Computed values

A substitutional Ge impurity at the P site (Ge_P) (site 1 of 2) in α-P3N5 (space group C2/c, No. 15) (1 in 12) was studied in r²SCAN, where its total magnetization of the cell equals 0.999 μB and its maximum local spin moment equals 0.196 μB.

Within PBEsol, a substitutional Nb impurity at the Si site (Nb_Si) in CuSiO3 (space group Pmma, No. 51) (25% Nb) (remark: not the ground state) is found to have a total magnetization of the cell of 3 μB and a maximum local spin moment of 0.537 μB.

A substitutional Nb impurity at the Y site (Nb_Y) in M-YTaO4 (space group C2/c, No. 15) (1 in 4) was studied in LDA, where its total magnetization of the cell equals 1.998 μB and its maximum local spin moment equals 1.354 μB.

Within r²SCAN, a substitutional Pt impurity at the Ta site (Pt_Ta) in wolframite InTaO4 (space group P2/c, No. 13) (25% Pt) is found to have a total magnetization of the cell of 1 μB and a maximum local spin moment of 0.326 μB.